Calculated properties

ordered Sn<sub>0.5</sub>Si<sub>0.5</sub>C in P3m1, aluminum dopant on a tin site (site 1 of 3), 1 of 9 replaced by hybrid DFT (HSE06) -> computed largest gap near E<sub>F</sub> 1.445 eV, computed highest occupied to lowest unoccupied eigenvalue gap 0.000 eV
cubic AsGa by PBE+D3 -> computed highest occupied to lowest unoccupied eigenvalue gap 0.079 eV
wurtzite InN in P6<sub>3</sub>mc, oxygen dopant on a nitrogen site, 1 of 18 replaced by r2SCAN+D3(BJ)-ATM (remark: doubtful: it includes the strain energy of another functional's geometry) -> energy of substitution -2.5 eV
HfNTi (010) in Cmmm, 11.2 Å thick film by AM05 -> D(E) averaged from about 0.2 eV below to about 0.2 eV above E<sub>F</sub> 0.837 states/eV per atom
TiCu, (100) film, about 8 Å thick, with Ag for the outermost Cu by WC -> D(E) averaged from about 0.2 eV below to about 0.2 eV above E<sub>F</sub> 1.083 states/eV per atom
WMoCuAl5 in P4/mmm, Ta substituting for Mo, 1 in 4 by SevenNet-0 (machine-learned potential) -> energy of substitution 0.4 eV
CsCl-type RuTi by DFT-PBE -> cell length a 3.080 angstrom [measured: a = 3.06 Å (CsCl type)]
Ga<sub>3</sub>Ti, thin film exposing the (100) face, t ≈ 8 Å, outermost Ga atoms replaced with Al by DFT-PBE -> electron work function 4.1 eV
LaOTe in Cmce by DFT-PBE -> density ρ 6.545 g/cm^3, avg. NN distance r<sub>NN</sub> 2.576 angstrom, cell length a 14.27 angstrom, cell parameter along the b axis 6.342 angstrom, c lattice constant 6.336 angstrom, average Te nearest-neighbor distance 2.846 angstrom
rutile O<sub>2</sub>Sn in P4<sub>2</sub>/mnm, phosphorus dopant on an oxygen site, 1 of 16 replaced by DFT-PBEsol -> energy of substitution 6.1 eV
AlGa<sub>2</sub>Sb<sub>3</sub> in P3m1 by DFT (r2SCAN) -> computed band gap 0.8 eV
CHfNW in P3m1 by SCAN -> D(E) averaged from about 0.4 eV below to about 0.4 eV above E<sub>F</sub> 0.358 states/eV per atom
HfZrO4 in I41/a, neutral Hf interstitial, 24-atom cell by DFT (r2SCAN) -> greatest distance moved by any host atom 0.227 angstrom
Ga<sub>5</sub>InTe<sub>6</sub> in Cm, atomically thin sheet, 1-layer-thick film by PBE+D3(BJ) -> avg. NN distance r<sub>NN</sub> 2.591 angstrom, separation of the outermost nuclei along the surface normal 5.699 angstrom, cell length a 4.121 angstrom, cell parameter along the b axis 23.66 angstrom
CdI2-type HfS<sub>2</sub>, atomically thin sheet, 4 layers thick by DFT-PBE -> E<sub>vac</sub> − E<sub>CBM</sub> 5.3 eV
Al2NP in R3m, (11-20) surface, 7.0 Å film by vdW-DF -> computed band gap 1.5 eV
Ge<sub>3</sub>N<sub>8</sub>Si<sub>2</sub>Ti in Pm, carbon dopant on a nitrogen site (site 2 of 8), 1 of 24 replaced by DFT (r2SCAN) (remark: doubtful: it includes the strain energy of another functional's geometry) -> energy of substitution 3.4 eV
ordered LuHg<sub>0.5</sub>Cd<sub>0.5</sub> in I4/mmm by SCAN -> D(E) averaged from about 0.4 eV below to about 0.4 eV above E<sub>F</sub> 0.547 states/eV per atom
C<sub>2</sub>MoSi in P6<sub>3</sub>mc by DFT-PBE -> E<sub>form</sub> 0.3 eV per atom
C<sub>5</sub>Ta<sub>3</sub>W<sub>3</sub> in Cm by DFT-PBEsol -> volume 11 Å3/atom
LaGaSc2O6 in R3, neutral O interstitial, 40-atom cell by DFT (r2SCAN) -> computed largest gap near E<sub>F</sub> 4.588 eV, computed highest occupied to lowest unoccupied eigenvalue gap 4.588 eV
Cd3ZnSe2Te2 in P3m1, neutral Cd-on-Se antisite (next to 3 Cd and 1 Zn), 32-atom cell, from the pure elements by DFT (r2SCAN) (remark: doubtful) -> ΔE<sub>f</sub> 3.8 eV
ordered W<sub>0.5</sub>Mo<sub>0.5</sub>Ge<sub>0.5</sub>Si<sub>1.5</sub> in Amm2 by DFT-PBE (remark: without LO-TO splitting) -> highest-frequency Γ mode without LO–TO splitting 403 cm-1
ordered CrSiTe<sub>2.5</sub>S<sub>0.5</sub>, atomically thin sheet by SevenNet-l3i5 (machine-learned potential) (remark: doubtful: the cell and its end members may not have kept one structure) -> ΔE<sub>mix</sub> vs. isostructural 2D CrSiTe<sub>3</sub> and 2D CrSiS<sub>3</sub> 24.16 meV atom⁻¹